r2SCAN+rVV10 run on amorphous Hf-Lu-Al-O-N (cation ratio Hf:Lu:Al = 50:38:12, N/(N+O) = 0.5) (remark: a learned potential made the glass) finished: Cahill-Pohl minimum thermal conductivity at 300 K = 0.84 W/(m K), Cahill-Pohl minimum thermal conductivity at high temperature = 0.92 W/(m K), longitudinal speed of sound = 4.62 km/s, transverse speed of sound = 2.39 km/s
r2SCAN+rVV10 run on amorphous Ge–Sb–Se (18 at.% Ge, 20 at.% Sb and 62 at.% Se) (remark: a learned potential made the glass) finished: electronic dielectric constant = 8.36, static dielectric constant = 19.3
r²SCAN run on amorphous Si-Zr-O-N (cation ratio Si:Zr = 90:10, N/(N+O) = 0.2) (remark: a learned potential made the glass) finished: static dielectric constant = 5.749
r2SCAN+rVV10 run on amorphous tantalum titanium silicon oxide (Ti/(Ta+Ti+Si) = 0.17, Si/(Ta+Ti+Si) = 0.05) (remark: a learned potential made the glass; this method failed its lab check; its conductivities tend to be low) finished: Allen-Feldman thermal conductivity (600 K) = 0.830 W/(m K)
r2SCAN+rVV10 run on amorphous ZrLaOx (Zr:La = 62:38) (remark: a learned potential made the glass) finished: density = 5.71 g/cm³
r2SCAN+rVV10 run on amorphous SiZnOx (Si:Zn = 70:30) (remark: a learned potential made the glass) finished: Cahill-Pohl minimum thermal conductivity at 300 K = 0.92 W/(m K), Cahill-Pohl minimum thermal conductivity at high temperature = 1.0 W/(m K), longitudinal speed of sound = 5.07 km/s, transverse speed of sound = 2.86 km/s
r2SCAN+rVV10 run on amorphous SiKPOx (Si:K:P = 55:30:15) (remark: a learned potential made the glass) finished: harmonic heat capacity (100 K) = 0.326 J/(g K), harmonic heat capacity (150 K) = 0.460 J/(g K), harmonic heat capacity (200 K) = 0.567 J/(g K), harmonic heat capacity (250 K) = 0.655 J/(g K), harmonic heat capacity (300 K) = 0.729 J/(g K), harmonic heat capacity (400 K) = 0.840 J/(g K)
r2SCAN+rVV10 run on amorphous AlSiHfMgOx (Al:Si:Hf:Mg = 33:31:24:12) (remark: a learned potential made the glass) finished: mean Born charge (Al) = 2.86 e, mean Born charge (Hf) = 4.55 e, mean Born charge (Mg) = 2.13 e, mean Born charge (O) = -1.93 e, mean Born charge (Si) = 3.30 e